{"compound": "Mo3 Nb1 Ta1 W1", "space_group": "Pm", "system": "in the TaNbWRu3 lattice", "method": "HSE12", "density of states N(E) averaged over approximately E_F ± 0.2 eV [states/eV per atom]": 0.370}
{"compound": "Ga1 La1 Zn1", "space_group": "P6_3/mmc", "method": "DFT-PBEsol", "density of states N(E) averaged over approximately E_F ± 0.2 eV [states/eV per atom]": 0.762, "free-carrier plasma energy averaged over all directions [eV]": 2.615, "free-carrier plasma energy in the ab plane [eV]": 3.047, "ħω_p,c [eV]": 1.395, "ρ_0λ averaged over transport directions [10⁻¹⁶ Ω m²]": 29.61, "in-plane ρλ product [10⁻¹⁶ Ω m²]": 23.38}
{"compound": "V2Au", "space_group": "C2/m", "system": "-2.4% uniaxial strain along [001]", "method": "r2SCAN+SOC", "density of states N(E) averaged over approximately E_F ± 0.2 eV [states/eV per atom]": 0.959, "elastic strain energy [meV atom⁻¹]": 2.893, "σ_uniaxial (tensile > 0) [GPa]": -2.579}
{"compound": "Cu1 Ga1 Ni1 Pd1", "space_group": "I-4m2", "method": "DFT-HSE06", "density of states N(E) averaged over approximately E_F ± 0.2 eV [states/eV per atom]": 0.207, "mean Fermi speed [10⁵ m/s]": 11.24}
{"compound": "WTi4C5", "space_group": "I4/m", "method": "MS-PBEl", "density of states N(E) averaged over approximately E_F ± 0.2 eV [states/eV per atom]": 0.264}
{"compound": "MgSc3Ag2", "space_group": "P4/mmm", "system": "on the lattice of MgSc3Pd2", "method": "WC", "density of states N(E) averaged over approximately E_F ± 0.2 eV [states/eV per atom]": 0.999}
{"compound": "diamond cubic tin", "system": "ε_biax = +4.5% in the (001) plane", "method": "WC", "density of states N(E) averaged over approximately E_F ± 0.2 eV [states/eV per atom]": 0.129}
{"compound": "L10 AuCu", "space_group": "P4/mmm", "method": "N12", "density of states N(E) averaged over approximately E_F ± 0.2 eV [states/eV per atom]": 0.281}
{"compound": "molybdenum triselenide (MoSe3)", "space_group": "Imma", "method": "DFT-PBEsol", "density of states N(E) averaged over approximately E_F ± 0.2 eV [states/eV per atom]": 0.654}
{"compound": "Hf2In2N", "space_group": "R-3m", "system": "at 8 GPa", "method": "r2SCAN+SOC", "density of states N(E) averaged over approximately E_F ± 0.2 eV [states/eV per atom]": 0.341}
{"compound": "Co2 Fe3", "space_group": "C2/m", "method": "DFT-r2SCAN", "density of states N(E) averaged over approximately E_F ± 0.2 eV [states/eV per atom]": 0.440, "electron spin polarization in an energy window around E_F [%]": -38.22, "G_VRH [GPa]": 108.4, "Young's modulus E in the Hill approximation [GPa]": 274.6, "largest local spin magnetic moment μ_spin [μ_B]": 2.854, "Poisson's ratio (Voigt–Reuss–Hill average)": 0.266}
{"compound": "Ge1 Pd1 Si1 Zr1", "space_group": "Pmn2_1", "method": "DFT-r2SCAN", "density of states N(E) averaged over approximately E_F ± 0.2 eV [states/eV per atom]": 0.221, "G_VRH [GPa]": 34.67, "Young's modulus E in the Hill approximation [GPa]": 92.28, "Poisson's ratio (Voigt–Reuss–Hill average)": 0.331, "isotropic aggregate V_P [km s⁻¹]": 4.281, "aggregate shear-wave velocity V_S [km s⁻¹]": 2.152}
{"compound": "C1 Ca2 La4 N1 Sn2", "space_group": "I4/mmm", "method": "DFT (LDA)", "density of states N(E) averaged over approximately E_F ± 0.2 eV [states/eV per atom]": 0.342}
{"compound": "Hf3 Sn1", "space_group": "Pm-3n", "method": "SCAN+rVV10", "density of states N(E) averaged over approximately E_F ± 0.2 eV [states/eV per atom]": 1.146}
{"compound": "Au1 Ba2", "space_group": "P-3m1", "system": "+4.5% [11-20]/[0001] shear strain", "method": "DFT-r2SCAN", "density of states N(E) averaged over approximately E_F ± 0.2 eV [states/eV per atom]": 0.836, "mean Fermi speed [10⁵ m/s]": 4.225, "elastic strain energy [meV atom⁻¹]": 1.257, "shear stress τ [GPa]": 0.178}
{"compound": "Nb1 S3 Se1 Sn1", "space_group": "P3m1", "method": "rVV10", "density of states N(E) averaged over approximately E_F ± 0.2 eV [states/eV per atom]": 0.460, "G_VRH [GPa]": 23.20, "Young's modulus E in the Hill approximation [GPa]": 58.50, "elastic constant C11 [GPa]": 125.6, "elastic constant C12 [GPa]": 32.12, "elastic constant C13 [GPa]": 14.93}
{"compound": "MgCd2Sb2", "space_group": "P-3m1", "system": "on the lattice of MgCd2As2", "method": "DFT-HSE06", "density of states N(E) averaged over approximately E_F ± 0.2 eV [states/eV per atom]": 0.098}
{"compound": "O1 Y4", "space_group": "Pm-3m", "system": "in the La4O lattice", "method": "DFT-HSE06", "remark": "doubtful", "density of states N(E) averaged over approximately E_F ± 0.2 eV [states/eV per atom]": 1.306}
{"compound": "Al1 Ga1 In2 S4", "space_group": "I-42m", "method": "rMS-RPBEl", "density of states N(E) averaged over approximately E_F ± 0.2 eV [states/eV per atom]": 0.092}
{"compound": "Nb1 Pt2 Se3 Te3", "space_group": "P3m1", "method": "DFT (LDA)", "density of states N(E) averaged over approximately E_F ± 0.2 eV [states/eV per atom]": 0.436}
{"compound": "BaSrF2", "space_group": "R-3m", "system": "+3% biaxial strain in the (0001) plane", "method": "r2SCAN+SOC", "density of states N(E) averaged over approximately E_F ± 0.2 eV [states/eV per atom]": 0.224, "mean Fermi speed [10⁵ m/s]": 2.769, "elastic strain energy [meV atom⁻¹]": 10.68, "direction-averaged in-plane stress σ_ip (positive for tension) [GPa]": 1.921}
{"compound": "B1 In1 Sb2", "space_group": "P-4m2", "system": "-2% axial strain in the [100] direction", "method": "vdW-DF-cx", "density of states N(E) averaged over approximately E_F ± 0.2 eV [states/eV per atom]": 0.124, "elastic strain energy [meV atom⁻¹]": 2.191, "σ_uniaxial (tensile > 0) [GPa]": -1.281}
{"compound": "Ge1 Hf1 Pd1", "space_group": "P-6m2", "method": "DFT-r2SCAN", "density of states N(E) averaged over approximately E_F ± 0.2 eV [states/eV per atom]": 0.335, "mean Fermi speed [10⁵ m/s]": 6.089, "free-carrier plasma energy averaged over all directions [eV]": 4.579, "free-carrier plasma energy in the ab plane [eV]": 3.590, "ħω_p,c [eV]": 6.093, "ρ_0λ averaged over transport directions [10⁻¹⁶ Ω m²]": 15.68}
{"compound": "Ge2 W1 Zr1", "space_group": "P-6m2", "method": "r2SCAN+SOC", "remark": "doubtful", "density of states N(E) averaged over approximately E_F ± 0.2 eV [states/eV per atom]": 0.510}